Computed values

Compound	Symmetry	Case	Functional	Remark	Energy of formation [eV]
GeSi5	P-6m2	neutral O interstitial defect (O(i)), 48-atom simulation cell, Si-rich chemical potentials	BLYP	doubtful: it includes the strain energy of another functional's geometry	-2.04
La5Ga2Sn	I4/mcm	neutral Ga-on-La antisite (14-fold site), 32-atom cell, from the pure elements	hybrid DFT (HSE06)	doubtful: it includes the strain energy of another functional's geometry	0.54
cubic Laves phase CaRh2	-	neutral missing Ca atom (v(Ca)), 24-atom simulation cell, Ca-rich chemical potentials	DFT (r2SCAN)	-	3.50
WMo2Ru5	Fmm2	neutral Ru-on-W antisite defect (Ru(W)), 32-atom host supercell, chemical potentials taken from the elemental phases	MS2	doubtful: it includes the strain energy of another functional's geometry	0.39
Au4Cu	C2/m	neutral Au-on-Cu antisite, 30-atom cell, Au-rich	DFT (PBEsol)	-	0.07
Mg3IrZn8	P3m1	neutral Zn-on-Mg antisite defect (Zn(Mg)) (next to 3 Ir, 1 Mg and 12 Zn), 36-atom host supercell, chemical potentials taken from the elemental phases	DFT (PBEsol)	-	0.87
HfTiGe	P4/nmm	neutral O interstitial defect (O(i)), 24-atom host supercell, chemical potentials taken from the elemental phases	BLYP	doubtful: it includes the strain energy of another functional's geometry	-4.12
Zr3Pd2Zn	P4mm	neutral missing Pd atom (v(Pd)) (14-fold site), 24-atom host supercell, chemical potentials taken from the elemental phases	PET-OMAD-S (machine-learned potential)	-	2.15